DFT results

a tunnelling model on r²SCAN (VASP, unrelaxed) run on amorphous Ti0.33(Si,Ge)0.67 contact to Si0.5Ge0.5 with Ge replaced by Ga at film site 6 (neighbouring atoms 3 Ti, 1 Ge and 2 Si, sample 3) finished: log10 of the contact resistivity in Ω cm² = -8.93
a tunnelling model on HSE06 with spin–orbit coupling run on B substituting for Si on the film side of the a-Ti0.33(Si,Ge)0.67/Si0.5Ge0.5 contact (site 2, coordinated to 2 Ti, 3 Ge and 1 Si, sample 3) finished: log10 of the contact resistivity in Ω cm² = -8.87